{"formula": "antipolar orthorhombic (Pbca) Hf0.5Zr0.5O2 with Al on 9.38% of the cation sites and V on 9.38% of the cation sites", "case": "stress-free, one quasi-random Hf13Zr13Al3V3O64 cell", "xc": "r2SCAN+rVV10", "cell volume normalized per cation site [Å³]": 32.48}
{"formula": "B on Si's site with added H near the SiO₂/Si(001) interface, model 3", "case": "distance from interface 1 into the Si: 7.7 Å", "xc": "r²SCAN", "remark": "one site in one model; one charge is only metastable; the passivant doesn't stay bonded at the defect; its depth differs with its charge; the same calculation in HSE06 missed its lab check", "trap energy E_T − E_V for the -1/-2 transition, referenced to the Si valence band [eV]": 1.32}
{"formula": "a-GaZnO (Ga:Zn = 1:1)", "case": "O atom (bonded to 1 Ga and 3 Zn; 2.92 Å from the defect) at an O vacancy with one H 2.2 Å away (charge -1; as H on metal; the missing O was bonded to 1 Ga and 3 Zn; the metals nearest to the vacant site are Ga at 1.5 Å, Zn at 1.7 Å, Zn at 1.8 Å, Zn at 2.0 Å and Ga at 3.3 Å)", "xc": "r²SCAN", "remark": "not checked against measurements; a learned potential made the glass; metals trap two of the electrons; without the cell's charged background, about 0.2 eV higher per unit of positive charge; with the core hole its sign may differ", "initial-state contribution to the O 1s binding energy shift from the average over O atoms in the defect-free film [eV]": -0.47, "O 1s BE shift (initial state only, same atom, defective minus pristine) [eV]": 0.03}
{"formula": "low-density amorphous structure of InGaZnO₄ at 5.53 grams per cubic centimetre", "case": "O atom (bonded to 1 Ga and 2 Zn; 2.90 Å from the defect) at two interstitial H from a split H2 (charge 0; as one H on metal and a hydroxyl; the metals nearest to either H are Zn at 1.6 Å, Ga at 2.4 Å, Zn at 2.5 Å, Ga at 2.6 Å and Zn at 2.7 Å)", "xc": "LAK on r2SCAN geometries", "remark": "such values missed their lab check; a learned potential made the glass", "¹⁷O quadrupole coupling constant (C_Q) [MHz]": 3.30}
{"formula": "NH₂/NH₃-terminated GaN(0001) (3:1 ratio, one ligand on every top Ga)", "case": "etch step *Ga + *NH2 + HBr(g) → *Ga-Br + NH3(g) (HBr turning NH2 into NH3), 1.05 nm² supercell", "xc": "ωB97M-V//r2SCAN+rVV10", "remark": "not checked against measurements; a higher saddle may lie on the way; the polar slab has an unscreened field; the saddle covers only a later part of the step; the saddle covers only part of the step; the saddle may be that of another motion", "reverse barrier from the adsorbed products [eV]": 0.95}
{"formula": "LiNbO3-type LiTaO₃", "case": "point defect Coᵢ", "xc": "r²SCAN", "remark": "a lower state may be missing", "Co local moment for q = +1 (PAW sphere) [μB]": 1.96}
{"formula": "hydroxylated monoclinic HfO2(-111), with 2.3 terminal OH and 2.3 bridging OH per nm², then modified (added HCl: 0.8 per nm²)", "case": "recoil ejection of Cl from the surface, kick along the outward normal to the Cl atom, which has 1 Cl-Hf bond to the surface and is outermost, 1.31 nm² cell at 0 K, one trajectory after a recoil of 6.114 eV", "xc": "r2SCAN molecular dynamics", "maximum restoring force on the Cl atom [eV/Å]": 1.70, "displacement of Cl along the outward surface normal at the maximum restoring force [Å]": 0.58, "emission angle with respect to the normal at the moment the chlorine escapes the surface [°]": 3, "E_kin,∥(Cl) on clearing the surface [eV]": 0.01, "kinetic energy E_k of the slab as the chlorine atom comes free of the surface [eV]": 0.12, "largest slab-atom displacement at the moment the ejected Cl comes clear [Å]": 0.29}
{"formula": "Ga on W's site in amorphous W39Si23N38", "case": "mean over sites", "xc": "r²SCAN", "remark": "not checked against measurements; a learned potential made the glass; some hops don't start from their lowest state; some hops end in hardly any well; sites were chosen for an easy hop of the host's atom", "migration energy for exchange with a neighbouring W vacancy [eV]": 0.40, "ΔQ relative to W self-diffusion (ΔE_m − E_b, vacancy mechanism, E_b > 0 for attraction) [eV]": -1.49}
{"formula": "w-AlN", "case": "Vac_N–S_N pair, charge -1, spin 1/2, about C1 symmetry, nucleus: Al with 3 N at 1.94 to 1.97 Å, with the most spin", "xc": "HSE06", "remark": "the isotropic part lacks core polarization", "isotropic component of the aluminum-27 hyperfine interaction [MHz]": 357, "²⁷Al anisotropic hyperfine constant b (A∥ = a + 2b) [MHz]": 17.8}
{"formula": "amorphous InGaZnO_x (In/Ga/Zn molar ratio 5/1/6)", "case": "Zn atom (neighbours O at 1.91, 1.93, 2.09 and 2.12 Å; nearest metal Zn at 2.80 Å), pristine structure from quench run 7", "xc": "LAK ΔSCF on r2SCAN geometries", "remark": "not checked against measurements; a learned potential made the glass", "core-electron binding energy shift ΔCEBE of Zn 2p from the Zn mean in the defect-free film [eV]": 0.59}
{"formula": "P out-diffusion at the stepped Ir(211) surface", "case": "phosphorus at 1.4 atoms/nm², resurfacing from the most favorable site at most 2.15 Å deep to the most favorable surface site", "xc": "rev-vdW-DF2 + harmonic transition-state theory", "remark": "not checked against measurements; a host atom moved far off its site; metastable, as a structure with a displaced host atom lies lower; the saddle leads to a state with a displaced host atom", "log10 k (k in s⁻¹) at 200 °C": 11.8, "log10 k (k in s⁻¹) at 300 °C": 12.0, "log10 k (k in s⁻¹) at 400 °C": 12.2}
{"formula": "Mo substituting for Co at the Σ5 (310)[001] symmetric tilt grain boundary in fluorite CoSi2", "case": "substituting for Co 1.8 Å from the boundary plane, one solute atom per 0.89 nm²", "xc": "r²SCAN", "remark": "not checked against measurements; a lower, rearranged form isn't counted", "segregation energy from its most stable form, off the lattice sites beside an empty Co site, in bulk CoSi2 (negative if bound) [eV]": -1.14}